{"compound": "L12 AuCu3", "system": "substitutional Pd on the Au site, 1-in-8 replacement", "method": "PET-OMat-S (machine-learned potential)", "substitution energy E_sub [eV]": -0.28}
{"compound": "K2ZnGe2O6", "space_group": "C2221", "system": "Al substituting for Zn, 1 in 4", "method": "MACE-MPA-0 (machine-learned potential)", "substitution energy E_sub [eV]": -3.70}
{"compound": "Ga6 Se1 Te5", "system": "substitutional Sn on the Ga site (site 2 of 6) in a sheet, 1-in-18 replacement", "method": "HSE", "remark": "doubtful: it includes the strain energy of another functional's geometry", "substitution energy E_sub [eV]": 1.34}
{"compound": "B6 Hf2 Sc1", "space_group": "P-31m", "system": "substitutional W on the Hf site, 1-in-12 replacement", "method": "HSE", "remark": "doubtful: it includes the strain energy of another functional's geometry", "substitution energy E_sub [eV]": 1.62}
{"compound": "Bi2 Sb2 Se3 Te3", "system": "substitutional As on the Se site (3-fold site) in a sheet, 1-in-6 replacement", "method": "PET-OMat-S (machine-learned potential)", "substitution energy E_sub [eV]": 0.99}
{"compound": "Mo1 Rh2 Zr3", "space_group": "P-3m1", "system": "substitutional Au on the Rh site (site 1 of 3), 1-in-12 replacement", "method": "HSE", "substitution energy E_sub [eV]": 1.47}
{"compound": "Mo1 S1 Se3 Ta1", "space_group": "P3m1", "system": "substitutional P on the S site (next to 3 Mo), 1-in-6 replacement", "method": "HSE06+D3(BJ)", "substitution energy E_sub [eV]": 1.87}
{"compound": "O5 Ru2", "space_group": "C2/c", "system": "substitutional P on the O site (site 2 of 3), 1-in-20 replacement", "method": "GGA-PBEsol", "substitution energy E_sub [eV]": 0.01}
{"compound": "Al8 C3 N4", "space_group": "R-3m", "system": "substitutional Ag on the Al site (next to 3 C), 1-in-24 replacement", "method": "r²SCAN", "substitution energy E_sub [eV]": 5.76}
{"compound": "perovskite YGaO3", "space_group": "Pnma", "system": "Al substituting for Ga, 1 in 8", "method": "r2SCAN+D3(BJ)", "remark": "doubtful: it includes the strain energy of another functional's geometry", "substitution energy E_sub [eV]": -3.11}
{"compound": "Co2 Cu1 Mn1 N1", "space_group": "P2/m", "system": "substitutional Cr on the Cu site, 1-in-6 replacement", "method": "HSE", "substitution energy E_sub [eV]": 1.46}
{"compound": "Pt1 Sc1 Y1", "space_group": "P31m", "system": "substitutional Zr on the Y site, 1-in-9 replacement", "method": "OFR2", "remark": "doubtful: it includes the strain energy of another functional's geometry", "substitution energy E_sub [eV]": 0.51}
{"compound": "Cr2 W1", "space_group": "Fd-3m", "system": "substitutional Ti on the Cr site, 1-in-16 replacement", "method": "HSE", "remark": "doubtful: it includes the strain energy of another functional's geometry", "substitution energy E_sub [eV]": -0.96}
{"compound": "Pt6 Sc1 Zn1", "space_group": "P4/mmm", "system": "substitutional Mg on the Zn site, 1-in-4 replacement", "method": "PET-MAD-S 1.6 (machine-learned potential)", "substitution energy E_sub [eV]": -0.95}
{"compound": "Zr2Al2Si2C5", "space_group": "R-3m", "system": "B substituting for C (4-fold site), 1 in 15", "method": "MACE-MPA-0 (machine-learned potential)", "substitution energy E_sub [eV]": 1.63}
{"compound": "perovskite zinc metagermanate", "space_group": "Pnma", "system": "substitutional Ag on the Zn site, 1-in-8 replacement", "method": "HSE", "remark": "doubtful: it includes the strain energy of another functional's geometry", "substitution energy E_sub [eV]": 4.32}
{"compound": "kesterite CZTSe", "space_group": "I-4", "system": "substitutional Zr on the Sn site, 1-in-5 replacement", "method": "r2SCAN+D3(BJ)-ATM", "substitution energy E_sub [eV]": -2.30}
{"compound": "Ti8N3O", "space_group": "C2/m", "system": "Se substituting for N (site 1 of 2), 1 in 9", "method": "PET-OMat-S (machine-learned potential)", "substitution energy E_sub [eV]": 3.82}
{"compound": "C6 Nb3 V2 W1", "space_group": "Pm", "system": "substitutional Ta on the Nb site (site 3 of 3), 1-in-6 replacement", "method": "GGA-PBEsol", "substitution energy E_sub [eV]": -0.12}
{"compound": "Au2 Ga1 Te3", "space_group": "Cc", "system": "substitutional I on the Te site (site 3 of 3), 1-in-18 replacement", "method": "MACE-MPA-0 (machine-learned potential)", "substitution energy E_sub [eV]": -0.25}
{"compound": "In1 Ni6 Sn1", "space_group": "P4/mmm", "system": "substitutional Fe on the Ni site (next to 2 In, 8 Ni and 2 Sn), 1-in-24 replacement", "method": "r²SCAN", "substitution energy E_sub [eV]": 0.22}
{"compound": "Nb5Si3", "space_group": "P63/mcm", "system": "Gd substituting for Nb (8-fold site), 1 in 20", "method": "HSE", "substitution energy E_sub [eV]": 2.79}
{"compound": "tetragonal rutile stannic oxide", "system": "substitutional Si on the O site, 1-in-16 replacement", "method": "BEEF-vdW", "remark": "doubtful: it includes the strain energy of another functional's geometry", "substitution energy E_sub [eV]": 5.68}
{"compound": "As1 Cu3 S4", "space_group": "P-43m", "system": "substitutional Cd on the As site, 1-in-4 replacement", "method": "OFR2", "remark": "doubtful: it includes the strain energy of another functional's geometry", "substitution energy E_sub [eV]": -0.87}
{"compound": "Pb5Ge3O11", "space_group": "P3", "system": "Bi substituting for Pb (site 7 of 9), 1 in 15", "method": "HSE", "remark": "doubtful: it includes the strain energy of another functional's geometry", "substitution energy E_sub [eV]": 2.13}
{"compound": "Cl6 Cu2 In1 Tl1", "space_group": "R-3", "system": "substitutional Al on the In site, 1-in-4 replacement", "method": "r²SCAN", "substitution energy E_sub [eV]": -1.29}
{"compound": "La3FeAl3Si2", "space_group": "P31m", "system": "As substituting for Si, 1 in 6", "method": "WC", "remark": "doubtful: it includes the strain energy of another functional's geometry", "substitution energy E_sub [eV]": -1.16}
{"compound": "Ta2NbMo2S10", "space_group": "P1", "system": "Sb substituting for S (site 5 of 10), 1 in 20", "method": "MACE-MPA-0 (machine-learned potential)", "remark": "doubtful: it includes the strain energy of another functional's geometry", "substitution energy E_sub [eV]": 1.62}
{"compound": "Bi3 In1 S6", "space_group": "Cmc2_1", "system": "substitutional P on the S site (site 1 of 4), 1-in-24 replacement", "method": "r2SCAN+D3(BJ)", "remark": "doubtful: it includes the strain energy of another functional's geometry", "substitution energy E_sub [eV]": 2.21}
{"compound": "VSi2", "space_group": "P3212", "system": "Zr substituting for V, 1 in 9", "method": "HSE", "substitution energy E_sub [eV]": 0.75}
{"compound": "rhombohedral barium bismuthate", "system": "substitutional Na on the Ba site, 1-in-6 replacement", "method": "PET-OMAD-S (machine-learned potential)", "substitution energy E_sub [eV]": 3.51}
{"compound": "Nb4ZnC2P", "space_group": "P-6m2", "system": "Ga substituting for Zn, 1 in 4", "method": "r²SCAN", "substitution energy E_sub [eV]": -0.73}